DFT results

With r²SCAN+rVV10, we obtain for the etch step (*Si)SiCl3 → *SiCl + SiCl2(g) (SiCl2 leaving; once the site has reacted with 2 Cl2) on (2×1)-reconstructed Si(100) carrying one Cl on every dimer atom (simulation cell with a 1.18 nm² cross-section parallel to the surface) (remark: includes the strain of a crowded layer) a ΔE_ZPE for the activation barrier of -0.03 eV and a zero-point contribution to ΔE_rxn to the separated products of -0.06 eV.